First-principles data

Task: estimate the HSE06+D3(BJ) result for a 2D form of Ga$_3$Te$_2$Se (remark: doubtful).
Answer: VBM depth below vacuum 5.6 eV

Q: What does DFT (PBE) give for rock-salt PbSe (Fm-3m)?
A: The E$_{form}$ is -0.6 eV/atom.
In the lab, PbSe (Fm-3m) shows a formation enthalpy of -102.9 kJ/mol (298 K).

Task: estimate the DFT (PBE) result for Fe$_3$Ni$_2$ (P4/mmm).
Answer: D(E) averaged from about 0.4 eV below to about 0.4 eV above E$_F$ 0.815 states/eV per atom, spin polarisation in the vicinity of the Fermi level -35.40 % and max. atomic spin moment m$_s$ 2.634 μ_B
As measured, Fe0.6Ni0.4 (alloy, Fm-3m) has an ordered moment of 2.44 μB (polycrystal, for Fe, 298 K, disordered, neutron scattering).

Q: What does hybrid DFT (HSE06) give for a sheet of In8Se4TeS3?
A: The computed bandgap energy is 2.3 eV.

Q: What does MACE-MPA-0 (machine-learned potential) give for a neutral Zr vacancy ($\mathrm{V_{Zr}}$) (site 1 of 4) in Zr$_4$S$_2$Se$_3$Te$_3$ (P3m1) (48-atom cell, chemical potentials of the pure elements) (remark: doubtful: it includes the strain energy of another functional's geometry)?
A: The formation enthalpy is 3.9 eV.

Task: estimate the DFT (PBE) result for Cu2ClI (Pmc21) (remark: without LO-TO splitting).
Answer: highest-frequency Γ mode without LO–TO splitting 212 cm-1

Task: estimate the SCAN result for the (010) surface plane of lead sulfite (PbSO$_3$) (P2$_1$/m) (t$_{film}$ = 10.6 Å) (remark: doubtful: it includes the strain energy of another functional's geometry).
Answer: surface energy γ 0.4 J m-2

Q: What does HSE06@PBE give for BiSbI$_6$ (R3)?
A: The computed bandgap energy is 2.7 eV.